r2SCAN+rVV10 run on Si(100)-(2×1), with one H on each dimer atom, band of the bend of SiH bonded to three Si (4 modes per cell) at the reacting site before the step Si-H* + HfCp(NMe2)3 → Si-Hf(C5H5)(NMe2)2* + HNMe2, 1.2 nm² cell finished: harmonic wavenumber (intensity-weighted mean) = 618 cm-1, harmonic wavenumber with D in place of H = 458 cm-1